crystal	space group	case	functional	remark	result
trigonal ditantalum nitride	P-31m, No. 162	Zn-for-N substitution (Zn_N), most stable of the symmetry-inequivalent sites	r2SCAN	not checked against measurements	defect formation energy of dissolved Zn, chemical potentials set by bulk Zn and N2 6.74 eV
tetragonal tungsten disilicide	I4/mmm, No. 139	Pd interstitial (Pd_i)	r2SCAN	not checked against measurements; may not be converged with the cell's size	solution energy of Pd relative to bulk Pd 4.45 eV
cubic trimolybdenum silicide	Pm-3n, No. 223	one C atom captured by the Mo monovacancy, C coordinated by 1 Si and 5 Mo, vacancy formation energy included, C from CH4 releasing H2, removed Mo referenced to elemental Mo	r²SCAN+rVV10 on rescaled r²SCAN geometries	not checked against measurements	dissolution energy neglecting zero-point vibrations 4.84 eV; zero-point-corrected dissolution energy (zero-point term from r²SCAN) 4.24 eV
tin interstitial in amorphous W64B20N16	-	seeded in the largest open-volume sites and relaxed, site-averaged	RPBE on r²SCAN geometries	not checked against measurements; a learned potential made the glass; an estimate, as the glass settled further at some sites	solution energy relative to bulk Sn 1.86 eV
trigonal tantalum hemicarbide	P-3m1, No. 164	Os-for-Ta substitution (Os_Ta)	RPBE on r²SCAN geometries	not checked against measurements	heat of solution of osmium (references: bulk Os and bulk Ta) 1.78 eV
an extra Ru atom in amorphous TiSi2O6	-	charge 0, mean over cells' lowest sites	r²SCAN+rVV10 on r²SCAN geometries	not checked against measurements; a learned potential made the glass	solution energy relative to bulk Ru 3.36 eV; solution energy relative to a free Ru atom -3.31 eV
MoP	P-6m2	interstitial Cr	r2SCAN	not checked against measurements	solution energy of Cr relative to bulk Cr 5.03 eV
Mo3Al	Pm-3n	Nb on Al's site, rich limits set by the pure elements or spontaneous vacancies, ignoring other compounds	r2SCAN	not checked against measurements	defect formation energy of dissolved Nb, Mo-rich chemical potentials, bulk Nb reference 0.72 eV; defect formation energy of dissolved Nb, Al-rich chemical potentials, bulk Nb reference 1.75 eV